{"formula": "HfIrLiSn", "sg": "F-43m, No. 216", "xc": "HSE12", "calculated band gap [eV]": 2.55}
{"formula": "Ag2SrGeCl6", "sg": "R3", "xc": "WC", "volume [Å^3/atom]": 25.0}
{"formula": "As2F2O6Zr", "sg": "P-3m1, No. 164", "case": "at 8 GPa", "xc": "PET-OMAD-S+D3(BJ) (machine-learned potential)", "remark": "without LO-TO splitting", "highest optical phonon frequency at Γ [cm⁻¹]": 1032}
{"formula": "HfMgN2", "sg": "I41/amd, No. 141", "case": "+3.6% uniaxial strain along [100]", "xc": "WC", "calculated lowest direct band-gap energy E_dir [eV]": 0.614}